Computed values

Calculations on Sn5RhBa (P4/mmm) with r²SCAN yield a B0 of 60 GPa. With r2SCAN + SOC, we obtain for MgAg2Li2F6 (C2/m) a valence-band spin splitting Δv of 0.00 meV, a valence-band linear Rashba/Dresselhaus spin-splitting coefficient of 0.00 eV Å, a conduction-band spin splitting of 0.00 meV and a coefficient α of the linear-in-k spin splitting in the conduction band of 0.00 eV Å. Calculations on Y2Pt3GeSi4 (P-4m2) with r²SCAN yield a germanium 4p occupation number per atom of 2.7, an occupied Ge 4p band centre relative to EF of -5.07 eV, a silicon 3p occupation number per atom of 2.8 and an occupied Si 3p band centre relative to EF of -4.49 eV. Calculations on K3Tl2InO6 (C2/m) with r2SCAN + SOC yield a valence-band spin splitting Δv of 0.00 meV, a valence-band linear Rashba/Dresselhaus spin-splitting coefficient of 0.00 eV Å, a conduction-band spin splitting of 0.00 meV and a coefficient α of the linear-in-k spin splitting in the conduction band of 0.00 eV Å.